the study of doping limits (r2SCAN+rVV10, against HSE06's band edges) run on Ge1 Li1 Sb1 Te3 in P1 finished: p-type pinning energy relative to the VBM = 0.10 eV, CBM energy minus n-type Fermi-level pinning energy = 0.21 eV
r2SCAN+rVV10 run on As2 O2 Sr2 Zn3 in I4/mmm, (105)-oriented surface finished: electron affinity at the semilocal level = 2.93 eV, semilocal ionisation potential IP = E_vac − EV = 3.96 eV
DFT-PBEsol run on YMgNi2Ge2 in P-3m1 finished: heat of formation = -0.6 eV per atom
DFT-HSE06 run on Cd6 O8 Pd1 in Fm-3m finished: theoretical band gap = 1.6 eV
DFT-HSE06 run on spinel magnesium gallium oxide in Fd-3m finished: min[E_CB2(k) − E_CB1(k)] for k near the CBM (HSE06, up to 5 eV) = 2.89 eV
r2SCAN+rVV10 run on Mg1 Sb2 in Immm finished: volume = 26 Å³/atom
DFT-HSE06 run on Al1 Ca1 O4 Sm1 in I4mm finished: heat of formation = -3.3 eV per atom
DFT-r2SCAN run on As1 Cu1 Se1 in Pnma, neutral Se vacancy (V_Se) finished: change in net spin moment caused by a single vacancy = 0.00 μ_B
r2SCAN+U+rVV10 run on VMoO2 in Pc finished: bulk modulus B0 = 157 GPa
DFT-r2SCAN run on Y17Zr6MoO36 in P1 (remark: the magnetic order is undecided) finished: largest atomic magnetic moment = 1.22 μ_B, μ0M = 0.00 T, lowest energy among non-FM spin configurations, referenced to FM = -1 meV per magnetic atom
DFT-r2SCAN run on As1 K1 Zn1 in P63/mmc finished: bulk modulus B0 = 36 GPa
DFT-r2SCAN run on Hf15NbC8N8 in P1, (001) surface finished: surface energy σ = 2.5 J/m^2
DFT-r2SCAN run on ZrV2O7 in Pa-3, (100) surface (remark: on (100), C next to Zr, H to O) finished: activation barrier Ea for dissociative adsorption of CH4(g) calculated with the r2SCAN functional = 1.36 eV, DFT-r2SCAN transition-state energy for bond cleavage in CH4 = 1.36 eV
DFT-r2SCAN run on In1 La3 Te6 in P21212 finished: shear modulus of elasticity = 23 GPa, elastic modulus = 59 GPa
r2SCAN, averaged at 300 K, over all directions run on Ag2GeO3 in P212121 finished: ⟨mh*⟩ = 1.69 m0
r2SCAN+rVV10 run on Cs1 I3 P1 in P21/c, (11-1)-oriented surface (remark: perhaps lowered by a distortion) finished: surface energy σ = 0.1 J/m^2
DFT-r2SCAN run on Ge1 Zr3 in P42/n, B interstitial (B_i) finished: binding energy of a single interstitial B atom = 0.28 eV, ΔV on adding one B atom = 7.2 Å^3, Δμ_tot of the cell upon incorporation of a single B atom = 0.24 μ_B
DFT-r2SCAN run on Ge4 Ti3 Zr2 in P21/c, (100)-oriented surface finished: surface energy σ = 1.8 J/m^2
DFT-HSE06 run on monoclinic zinc tungsten oxide finished: theoretical band gap = 4.5 eV
DFT (LDA) run on Ge6 Rh4 Y1 in I-42m finished: net magnetization = 0.0 μB/atom
r2SCAN+rVV10 run on olivine-type LiScGeO4 finished: volume = 11 Å³/atom
DFT-r2SCAN run on Cr1 Si16 Ti15 in Cm finished: bulk modulus B0 = 149 GPa
DFT-PBEsol run on Al1 Ge1 La3 in Pmc21 finished: net magnetization = 0.0 μB/atom
DFT-r2SCAN run on Al3 Ca1 in P63/mmc finished: ρ_calc = 2.47 g/cm^3, E_hull (compound itself excluded from the hull) = 12 meV per atom, cohesive energy per atom = 3.47 eV per atom, D(EF) = 0.42 per eV per atom